Computed values

| crystal | space group | theory | result |
|---|---|---|---|
| rhombohedral YFeO$_{3}$ | R3c, #161 | derived from displacements and Berry phases for the dielectric response (r2SCAN+U) | average frequency ω$_{avg}$ of the polar lattice vibrations 279 cm⁻¹ |
| monoclinic RuPtAl$_{2}$ | P2$_{1}$, #4 | r²SCAN | bulk modulus K 200 GPa |